Calculated properties

r²SCAN+rVV10 gives a surface O atom (bonded to 2 Sn, and to Ga of the adsorbate; 0.7 Å below the adsorbate-free surface's top heavy atom; one of 2 alike) beside the adsorbed product of the step O-H* + O-GaMe2* → (O)2GaMe* + CH4 (earlier: GaMe3 binds at O-H and loses Me as CH4) on hydroxylated rutile SnO₂(110) with terminal OH groups at 4.7 per nm² and bridging OH groups at 4.7 per nm² (coverage 0.78 per nm²) (remark: the product may have lower forms) a d_min(O–Sn) of 2.04 Å, a longest O–Sn bond of 2.07 Å and an interatomic distance of the O-Ga bond (substrate to adsorbate) of 2.15 Å.